DFT results

Compound & Symmetry & Case & Method & Remark & Result \\
\hline
tetragonal intermetallic HgCd$_2$(001) surface & I4/mmm & film thickness 17.3 Å & PBEsol & - & surface energy 0.87 J/m2 \\
monoclinic intermetallic Co$_5$Cu$_3$Al$_2$ & Pm & - & LDA & doubtful: it includes the strain energy of another functional's geometry & energy of mixing from Cu4Al and Co4Al in the R-3m structure 83.06 meV/atom \\
orthorhombic intermetallic Au$_3$Cu(110) surface & Pmmm & film thickness 8.1 Å & LDA & doubtful: it includes the strain energy of another functional's geometry & surface energy 1.51 J/m2 \\
hexagonal W$_3$MoS$_6$Se$_2$ & P$\bar{6}$m2 & neutral v$_\text{Se}$, 36-atom supercell & evGW0@r²SCAN & - & calculated widest gap near the Fermi level 0.869 eV; calculated gap between filled and empty levels 0.869 eV \\
orthorhombic gadolinium vanadium oxide GdVO$_3$(100) surface & Pnma & film thickness 5.6 Å & PBEsol & not the ground state & work function 3.13 eV \\
tetragonal rhodium germanide Rh$_5$Ge$_7$ & I4mm & neutral v$_\text{Ge}$ (site 3 of 3), Ge-rich case, periodic cell with 36 atoms & PET-OMAD-S (machine-learned potential) & - & formation energy 1.80 eV \\
CeSbTe & - & thin (001)-oriented layer, thickness ≈ 9 Å, S substituted for the outermost Te & PBEsol+SOC & - & work function 4.08 eV \\
tetragonal cadmium oxide CdO & I4/mcm & N$_\text{O}$, 1-in-16 replacement & PBEsol & - & density of states within about 0.4 eV of the Fermi level 0.256 states/eV per atom \\
orthorhombic titanium chloride TiCl$_2$ & Fmm2 & Zr$_\text{Ti}$, 1-in-12 replacement & LDA & doubtful: it includes the strain energy of another functional's geometry & substitution energy -0.34 eV \\
tetragonal intermetallic Ta$_2$Nb$_2$Ru(001) surface & I4/mmm & film thickness 16.3 Å & AM05 & doubtful: it includes the strain energy of another functional's geometry & surface energy 3.57 J/m2 \\
SnSi5C4Ge2 & Pm & neutral Si vacancy (site 3 of 5), 24-atom cell & r2SCAN & - & density of states within about 0.4 eV of the Fermi level 0.122 states/eV per atom \\
AgGaSO & I212121 & - & optPBE-vdW & doubtful: it includes the strain energy of another functional's geometry & energy of mixing from AgGaS2 and AgGaO2 in the I-42d structure 16.02 meV/atom \\